ordered Cd$_{0.5}$Zn$_{0.5}$S$_{0.75}$Te$_{0.25}$ (space group R3m) by TASK → calculated widest gap near the Fermi level 0.955 eV, calculated gap between filled and empty levels 0.955 eV
ordered Ga$_{0.625}$Al$_{0.375}$Te$_{0.125}$Se$_{0.875}$ (space group P3m1), Sb on the Se site (site 4 of 7), dopant: Sb, 3.57% by HSE06+D3(BJ) → calculated widest gap near the Fermi level 1.023 eV, calculated gap between filled and empty levels 0.245 eV, largest spin moment on one atom 0.275 μB